crystal, space group, theory, result
Chevrel phase Mo₆ErS₈, -, DFT (r2SCAN), average partial charge on erbium by Bader partitioning 2.02 e; average partial charge on molybdenum by Bader partitioning 0.98 e; average partial charge on sulfur by Bader partitioning -0.99 e
C₈H₈N₆NiS₂, P2₁/c, r²SCAN+rVV10, spin splitting between the valence band edges 0.33 eV; E_CBM(opposite spin) − E_CBM 2.07 eV